DFT results

HSE06 predicts that interstitial Nb in diamond cubic Si (Fd-3m) (charge +1, spin 1, about C3v symmetry, nucleus: Si with 4 Si at 2.34 to 2.46 Å and 1 Nb at 2.81 Å, 2.81 Å from the atom with the most spin, mean of 3 alike) (remark: sensitive to the k-mesh) has a net spin on the atom (in its Voronoi cell) of 0.054 electrons, a net p spin on the atom (in its PAW sphere) of 0.011 electrons and a net d spin on the atom (in its PAW sphere) of 0.002 electrons.
PBEsol on HSE06 geometries gives a F dopant on a C site in 4H-SiC (P6₃mc, No. 186) (4H polytype, charge +2, spin 1/2, on the quasi-cubic site of C, about Cs symmetry, nucleus: Si with 4 C at 1.88 to 1.92 Å, 2.9 Å from the atom with the most spin, mean of 2 alike) (remark: this charge is never the stable one) a net spin on the atom (in its Voronoi cell) of 0.011 electrons.
DD-PBE0 on HSE06 geometries predicts that the Ta interstitial in monoclinic HfO₂ (charge +2, spin 1/2, about C1 symmetry, nucleus: Hf with 7 O at 2.11 to 2.24 Å and 1 Ta at 2.76 Å, 2.76 Å from the atom with the most spin) has a net spin on the atom (in its Voronoi cell) of 0.176 electrons.
PBEsol on HSE06 geometries gives a defect pair of the H interstitial and the H interstitial in alpha-quartz SiO₂ (P3₂21, No. 154) (charge -1, spin 1/2, about C2 symmetry, nucleus: Si with 4 O at 1.58 to 1.63 Å, 2.71 Å from the atom with the most spin, mean of 2 alike) (remark: this charge is never the stable one) a net spin on the atom (in its Voronoi cell) of 0.004 electrons.
DD-PBE0 on HSE06 geometries gives a nitrogen–silicon divacancy in β-Si₃N₄ (P6₃/m, No. 176) (charge +1, spin 1, on the N site with 3 Si at a mean 1.73 Å, about C1 symmetry, nucleus: Si with 4 N at 1.70 to 1.75 Å, 1.7 Å from the atom with the most spin) a net spin on the atom (in its Voronoi cell) of 0.000 electrons.